Calculated properties

KNaMoO2F4 [P4/nmm], (100) surface, 9.0 Å film by PBEsol => ionization energy 6.76 eV
ordered PbS0.2Se0.6Te0.2(1 0 0) surface [I4mm, No. 107], 4.3 Å thick film by BLYP => ionization energy 4.55 eV
BeZn2SSe2 [Imm2], (100) surface, 7.6 Å film by sX-LDA => ionization energy 6.52 eV
molybdenum gallium oxide (MoGaO4) [I4_1md, No. 109], (1 1 0) face, 6.9 Å thick film by r²SCAN => ionization energy 5.38 eV
Mg2CdS2Se(0 1 0) surface [Cmc2_1, No. 36], 7.1 Å thick film by LDA => ionization energy 6.41 eV
SrGe2As2, neutral Sr vacancy defect in a sheet, 35-atom supercell by HSEsol => ionization energy 4.98 eV
intermetallic Ca2CdBi2(1 0 0) surface [Cmc2_1, No. 36], 7.1 Å thick film by PBEsol => ionization energy 3.97 eV
cesium rubidium calcium chloride (CsRbCaCl4), film, in (100) orientation,, t ≈ 8 Å, outermost Ca atoms replaced with Ba by HSEsol => ionization energy 7.07 eV
cobalt vanadium oxide (CoVO4) [C2/m, No. 12], (1 0 0) face, 11.0 Å thick film by HSE06 => ionization energy 9.51 eV
strontium yttrium copper sulfide (SrYCuS3) [P2_1/m, No. 11], (0 1 0) face, 3.9 Å thick film by r²SCAN => ionization energy 4.94 eV
lead cadmium sulfide (Pb3CdS4) [Imm2, No. 44], (1 0 0) face, 6.1 Å thick film by r2SCAN+rVV10 => ionization energy 4.94 eV
Hg2SSe [I-42d], (110) surface, 10.6 Å film by r²SCAN => ionization energy 5.61 eV
β-SrCN2 [R-3m], (10-10) surface, 4.6 Å film by r²SCAN => ionization energy 4.34 eV
strontium hafnium telluride (Sr2HfTe4) [Pbam, No. 55], (0 1 0) face, 6.6 Å thick film by TASK => ionization energy 4.47 eV
ordered Cd0.6Zn0.4Se0.2Te0.8(0 1 0) surface [Imm2, No. 44], 8.8 Å thick film by r²SCAN => ionization energy 5.47 eV
AgBi2O3F(0 1 0) surface [P2_1/m, No. 11], 7.1 Å thick film by LDA => ionization energy 5.46 eV
rubidium strontium chloride (RbSrCl3) [Pnma, No. 62], (0 0 1) face, 7.6 Å thick film by HISS => ionization energy 8.11 eV
ordered HgSn0.5Si0.5As2(1 0 0) surface [I-4, No. 82], 12.0 Å thick film by PBEsol => ionization energy 4.99 eV
ordered Sn0.5Ge0.5(10-10) surface [P6_3/mmc, No. 194], hydrogen-terminated film, 11.2 Å thick by PBEsol => ionization energy 4.40 eV
CdGa2HfO6 [P-3m1], (10-10) surface, 5.9 Å film by LDA => ionization energy 6.16 eV
La2OS2(0 1 0) surface [Cmc2_1, No. 36], 15.3 Å thick film by HISS+SOC => ionization energy 5.60 eV
scandium niobium oxide (ScNbO4) [C2/c, No. 15], (0 1 0) face, 5.2 Å thick film by HSE06 (remark: doubtful: the cells may differ in a second way, such as a distortion that only some of them made, so their differences needn't come from the stated change) => ionization energy 7.54 eV
ruthenium selenide (RuSe2) [C2/m, No. 12], two-dimensional (2D) nanosheet, thickness 1 layer by rMS-RPBEl => ionization energy 5.01 eV
beryllium zinc sulfide (BeZn4S5) [I-4m2, No. 119], (1 0 0) face, 7.4 Å thick film by r²SCAN => ionization energy 6.29 eV